Simulation summary

When a Hf-on-Ti substitution (Hf_Ti) in Si2Ti (Fddd, no. 70) is calculated with optB86b-vdW on r²SCAN geometries (remark: not checked against measurements), the solution energy (against bulk Hf and bulk Ti) is 0.35 eV. When a Ga-on-Sc substitution (Ga_Sc) in Al3Sc (Pm-3m, no. 221) (chemical potentials bounded by the elemental phases or spontaneous vacancy formation, competing compounds not considered) is calculated with optB86b-vdW on r²SCAN geometries (remark: not checked against measurements), the solution energy (Al-rich, Ga from bulk Ga) is 0.81 eV and the solution energy (Sc-rich, Ga from bulk Ga) is 2.73 eV. When Mo in an interstitial position (Mo_i) in CNTi2 (I41/amd, no. 141) (chemically ordered alloy) is calculated with optB86b-vdW on r²SCAN geometries (remark: not checked against measurements), the solution energy (against bulk Mo) is 9.62 eV. We ran r2SCAN on an Ag-on-Mo substitution (Ag_Mo) in MoSi2 (I4/mmm, no. 139) (chemical potentials bounded by the elemental phases or spontaneous vacancy formation, competing compounds not considered) (remark: not checked against measurements; may not be converged with the cell's size) and found that its solution energy (Mo-rich, Ag from bulk Ag) is 4.50 eV and its solution energy (Si-rich, Ag from bulk Ag) is 3.09 eV.